[DFT (r2SCAN)] Li₃AgAuF₅ (Imm2, orthorhombic) (remark: doubtful: it includes the strain energy of another functional's geometry): excess enthalpy over a mechanical mixture of Immm Li₃Ag₂F₅ and Immm Li₃Au₂F₅ = 30.38 meV/atom